Pd3SeS5 (space group R3, rhombohedral) by r2SCAN+D3(BJ) => density of states within about 0.2 eV of the Fermi level 0.288 states/eV per atom
intermetallic Ca4NiCu3 (space group Pmm2, orthorhombic) by TM => density of states within about 0.2 eV of the Fermi level 0.458 states/eV per atom
TaPd7 (space group I4/mmm), +3% biaxial strain in the (110) plane, other dimensions held by TM => density of states within about 0.2 eV of the Fermi level 0.476 states/eV per atom
intermetallic Cr3Sn (space group Pm-3n, cubic), in the unit cell of Cr3Al by LAK => density of states within about 0.2 eV of the Fermi level 0.777 states/eV per atom, largest spin moment on one atom 0.000 μB
intermetallic TaNbPt (space group P4/nmm, tetragonal) by WC => density of states within about 0.2 eV of the Fermi level 0.787 states/eV per atom
intermetallic Ir2CoNiAl4 (space group P4mm, tetragonal) by rVV10 => density of states within about 0.2 eV of the Fermi level 0.327 states/eV per atom, spin polarisation near the Fermi level 25.73 %, largest spin moment on one atom 0.568 μB
AgAu4InSn2 (space group Pmm2) by LDA => density of states within about 0.2 eV of the Fermi level 0.310 states/eV per atom
hafnium titanium telluride Hf2TiTe6 (space group C2/m, monoclinic), (100) biaxial strain, ε = -2% by SOGGA => density of states within about 0.2 eV of the Fermi level 0.357 states/eV per atom
Mn2STe (space group Pmc2_1, orthorhombic), in the unit cell of Mg2STe by PBEsol => density of states within about 0.2 eV of the Fermi level 0.351 states/eV per atom, spin polarisation near the Fermi level -69.84 %, largest spin moment on one atom 4.269 μB
intermetallic BaSn2 (space group P6/mmm, hexagonal) by rev-vdW-DF2 => density of states within about 0.2 eV of the Fermi level 0.515 states/eV per atom
intermetallic Zn8AlGa (space group C2/m, monoclinic), (001) biaxial strain, ε = -1% by r2SCAN => density of states within about 0.2 eV of the Fermi level 0.275 states/eV per atom, mean in-plane stress, positive in tension -1.412 GPa
titanium nickel silicide TiNi2Si6 (space group P-3m1, trigonal), (0001) biaxial strain, ε = -3% by TASK => density of states within about 0.2 eV of the Fermi level 0.291 states/eV per atom
intermetallic RhNiAgIn3 (space group Amm2, orthorhombic), (001) biaxial strain, ε = +1% by r2SCAN => density of states within about 0.2 eV of the Fermi level 0.411 states/eV per atom, mean in-plane stress, positive in tension 1.829 GPa
W2FeB2 (space group P4/mbm), +1.5% uniaxial strain along [001] by WC => density of states within about 0.2 eV of the Fermi level 0.506 states/eV per atom, spin polarisation near the Fermi level -43.86 %, largest spin moment on one atom 1.500 μB
Zr3Ga2 (space group P4/mbm) by LDA => density of states within about 0.2 eV of the Fermi level 1.128 states/eV per atom
intermetallic NbNi (space group P4/mmm, tetragonal) by AM05 => density of states within about 0.2 eV of the Fermi level 0.918 states/eV per atom, mean Fermi velocity 4.391 10⁵ m/s
La3ScPt4 (space group P4/mmm) by vdW-DF-cx+U (remark: doubtful) => density of states within about 0.2 eV of the Fermi level 0.736 states/eV per atom
inverse perovskite InSc3N by PBEsol => density of states within about 0.2 eV of the Fermi level 0.461 states/eV per atom
sodium titanium oxide NaTi2O4 (space group Imm2, orthorhombic) by PBEsol => density of states within about 0.2 eV of the Fermi level 0.174 states/eV per atom, energy relative to the Pnma structure 82.67 meV/atom
intermetallic Pd5Cu (space group Cmmm, orthorhombic), (001) biaxial strain, ε = +1.5% by PBEsol => density of states within about 0.2 eV of the Fermi level 1.343 states/eV per atom, energy relative to the unstrained cell 2.836 meV/atom, mean in-plane stress, positive in tension 2.238 GPa
intermetallic CaIr2In2 (space group I4/mmm, tetragonal), ε_[001] = +1%, uniaxial by vdW-DF-C09 => density of states within about 0.2 eV of the Fermi level 0.462 states/eV per atom, energy relative to the unstrained cell 0.490 meV/atom, uniaxial stress, positive in tension 0.820 GPa
intermetallic Pd2CuAuZn (space group Cmcm, orthorhombic), in the unit cell of Pd2AgAuZn by r2SCAN => density of states within about 0.2 eV of the Fermi level 0.288 states/eV per atom
UFeGa5 (space group P4/mmm), +2% uniaxial strain along [110] by r2SCAN (remark: doubtful: the run may have ended in a false, metastable or unconverged electronic or spin state) => density of states within about 0.2 eV of the Fermi level 0.801 states/eV per atom, spin polarisation near the Fermi level -21.41 %, largest spin moment on one atom 1.403 μB
intermetallic Ru2CuAl (space group P4/mmm, tetragonal) by PBEsol => density of states within about 0.2 eV of the Fermi level 0.831 states/eV per atom, mean Fermi velocity 3.878 10⁵ m/s, shear modulus (Hill average) 110.4 GPa, Young's modulus (Hill average) 286.1 GPa, elastic constant C11 433.1 GPa, elastic constant C12 73.29 GPa
MnFeGe (space group Pmmn) by LDA (VWN) => density of states within about 0.2 eV of the Fermi level 0.660 states/eV per atom, spin polarisation near the Fermi level -39.86 %, largest spin moment on one atom 2.566 μB
indium lead iron chloride In2PbFeCl6 (space group R-3, rhombohedral), -2.4% strain along [11-20], no Poisson relaxation by MS-B86bl => density of states within about 0.2 eV of the Fermi level 0.511 states/eV per atom, spin polarisation near the Fermi level -100 %, largest spin moment on one atom 3.522 μB
copper palladium cobalt oxide CuPdCo2O4 (space group P2/m, monoclinic) by WC => density of states within about 0.2 eV of the Fermi level 0.322 states/eV per atom
intermetallic Ti2VAu (space group Ama2, orthorhombic) by PBEsol => density of states within about 0.2 eV of the Fermi level 0.802 states/eV per atom, shear modulus (Hill average) 90.79 GPa, Young's modulus (Hill average) 231.6 GPa, energy relative to the P42/mmc structure -11.38 meV/atom, Poisson's ratio (Hill average) 0.275, longitudinal speed of sound in a polycrystal 5.593 km/s
intermetallic Ti2Ru3Ni2Al3 (space group P4mm, tetragonal) by PBEsol+SOC => density of states within about 0.2 eV of the Fermi level 0.376 states/eV per atom
intermetallic HoFe3Zn2 (space group P6/mmm, hexagonal) by PBEsol+U => density of states within about 0.2 eV of the Fermi level 0.845 states/eV per atom, spin polarisation near the Fermi level -29.59 %, largest spin moment on one atom 3.838 μB
CrIr3 (space group Pm-3m) by TPSS => density of states within about 0.2 eV of the Fermi level 0.707 states/eV per atom, mean Fermi velocity 5.782 10⁵ m/s, spin polarisation near the Fermi level 42.21 %, largest spin moment on one atom 1.826 μB
MoSi4C5 (space group R3m, rhombohedral), (0001) biaxial strain, ε = +1% by GFN1-xTB (tight binding) => density of states within about 0.2 eV of the Fermi level 0.162 states/eV per atom